Cu5Ni (space group C2/m), (010)-oriented surface, 3.8 Å thick film
functional: PBEsol
electronic density of states near the Fermi level (within about 0.2 eV): 0.575 states/eV per atom

L12 Fe3Ni
functional: PBEsol
remark: doubtful
average band velocity magnitude at EF: 2.471 10⁵ m/s

Pb2SSe (space group P4/nmm)
functional: PBEsol
cell volume per atom: 27.0 Å3/atom

O2SZn3 (space group Cmc2_1), (110)-oriented surface, 5.1 Å thick film
functional: HSE06@PBE
calculated band gap: 3.40 eV

InN6Sc3Y2 (space group Cm)
functional: PET-OMAD-S+D3(BJ) (machine-learned potential)
arithmetic mean of the Voigt and Reuss shear moduli: 127.2 GPa
E_VRH: 311.8 GPa
largest normal-mode wavenumber at the simulation cell's Brillouin-zone center: 657.0 1/cm
energy of mixing ΔE_mix (reference states: Sc5InN6 and Y5InN6, both in space group C2/m): 40.38 meV/atom

β-ClNZr
functional: PBE+D3(BJ)
hole effective mass mh* harmonically averaged over directions: 0.914 m0

alpha-quartz SiO2 (space group P3121)
functional: HSE06@PBE
calculated max. energy gap near EF: 7.540 eV
calculated energy gap between occupied and unoccupied states: 7.540 eV
observed: band gap = 9.0 eV (quartz, approximate)

Bi3SbTe6, neutral Sb-on-Bi antisite (site 1 of 3) in a sheet, 20-atom cell
functional: HSE06
calculated max. energy gap near EF: 1.133 eV
calculated energy gap between occupied and unoccupied states: 1.133 eV

InGa2AlP4 (space group Cm), (010) surface, 9.9 Å film
functional: PBE0@PBE
E_vac − E_VBM: 6.18 eV

MgSe5Zn4 (space group Cm)
functional: PET-OMAD-S (machine-learned potential)
cell volume per atom: 23.1 Å3/atom

chalcopyrite AgInSe2 (space group I-42d), (110)-oriented surface, 10.9 Å thick film
functional: PBEsol
remark: doubtful: it includes the strain energy of another functional's geometry
γ_surf: 0.37 J/m²

AsGa3NP (space group P3m1), point defect Se_As, 1-in-4 replacement
functional: PBEsol
unit cell dimension a: 3.707 Å
length of lattice vector c: 9.130 Å
⟨d⟩ from the doped site to its 4 NNs: 2.477 Å
relative change in volume per atom: 1.141 %

CdO6Sn2Zn (space group R3), neutral point defect V_Sn (site 2 of 2), 40-atom supercell, referenced to the pure elements
functional: LDA
remark: doubtful: it includes the strain energy of another functional's geometry
defect formation enthalpy ΔHf: 10.36 eV

NaAgO (space group F-43m), (110) surface, 7.9 Å film
functional: PBEsol
avg. NN distance rNN: 2.198 Å
height difference between the highest and lowest nuclei in the film: 6.637 Å
shortest interatomic distance: 2.095 Å

C (space group R-3m), sheet, 3 layers
functional: rev-vdW-DF2
cleavage energy Ecl: 0.37 J/m²

Al3Ga2InN6 (space group Cm), point defect Pb_In, 1-in-4 replacement
functional: HSE03
net spin magnetic moment per cell: 1 μB
largest atomic spin magnetic moment: 0.194 μB